When Al8Ga7InAg16S32 [I-4] is calculated with r²SCANh, the magnetic moment per atom is 0.0 Bohr magnetons per atom.